Computed values

When Al1 As1 Ga1 Sb1 (Pmc2$_{1}$) is calculated with PET-OMAD-S (machine-learned potential), the softest optical mode frequency at q = 0 (negative if unstable) is 47.70 cm^-1.